Calculated properties

According to r²SCAN, Sc3InGaN5 (Cm) has an electron effective mass of 0.47 m0. According to rev-vdW-DF2, Ge2BiAsTe5 (P3m1) (remark: doubtful: the gap is so narrow that the bands may be inverted) has an electron effective mass of 0.09 m0. According to optB88-vdW, Zn3S2Se (P3m1) (+4.5% biaxial strain in the (0001) plane) has an electron effective mass of 0.13 m0. According to rSCAN, ScAl3O6 (Pm) (on the lattice of GaAl3O6) has an electron effective mass of 0.50 m0. At the GFN1-xTB (tight binding) level, 14H-silicon carbide (P3m1) shows an electron effective mass of 0.64 m0. When SiC (alpha, wurtzite, P63mc) is measured, the electron mass is 0.6 m_e (300 K). According to GGA-PBEsol, TiSiC2 (P63mc) has an electron effective mass of 0.68 m0. According to PBEsol+U, cubic BaTiO3 (Pm-3m) (+3% biaxial strain in the (001) plane) has an electron effective mass of 0.65 m0. As measured, unstrained BaTiO3 (P4mm) has an electron mass of 6.5 m_e. At the optB88-vdW level, a sheet of HfZrSiGeTe8 (+2% uniaxial strain along a shortest lattice vector) shows an electron effective mass of 0.35 m0. At the LDA level, Mg3CdZn2O6 (Cm) shows an electron effective mass of 0.24 m0. According to GLLB-SC, ordered Mg0.25Cd0.5Zn0.25Te (I-4) has an electron effective mass of 0.12 m0. According to GGA-PBE, Ca3In2N4 (C2/c) has an electron effective mass of 0.16 m0. According to GGA-PBEsol, GdGa2AlO6 (R3) has an electron effective mass of 0.32 m0.